HSE06 predicts that Al7NiRh2Ru4 (space group C2/m) (under an applied pressure of 9 GPa) has a calculated energy band gap of 0.0 eV. GGA-PBEsol predicts that PtYSiGe (space group Cmcm) has a calculated energy band gap of 0.0 eV. HSE06+D3 gives ZrPt2Se6 (space group C2/m) (+2.4% biaxial strain in the (001) plane, other dimensions held) a calculated energy band gap of 1.1 eV. AM05 predicts that CaBi2HfO6 (space group R3) has a calculated energy band gap of 3.1 eV. HSE06+D3(BJ) predicts that gallium sesquitelluride (space group Fmm2) has a calculated energy band gap of 0.0 eV. Experiment gives Ga2Te3 (defect zincblende, F-43m) a band gap of 1.35 eV. MN15-L gives Al3Mn (space group P42/mnm) ((001) plane strained biaxially by +1.6%) a calculated energy band gap of 0.0 eV. When unstrained Al3Mn (phase not stated) is measured, the band gap is 0 eV (metallic, no gap). HSE06 gives K2CaSe2 (space group P-3m1) ((10-10) plane strained biaxially by +0.8%) a calculated energy band gap of 2.9 eV. TASK gives methane (space group I-43m) (under an applied pressure of 1 GPa) a calculated energy band gap of 11.4 eV.